Calculated properties

gudmundite (FeSbS) by rev-vdW-DF2 -> net magnetization 0.00 μ_B/atom
Zn2NBr in #33 by TASK -> calculated min. direct gap minus Eg (TASK mGGA) 0.00 eV
RuMgO4 in #13 by r2SCAN -> volume per atom 10.7 A^3/atom
SmCsO2 in #194 by full matrix elements in PBEsol, on HSE06's bands -> mobility of electrons from a full-matrix-element calculation 44 cm² V⁻¹ s⁻¹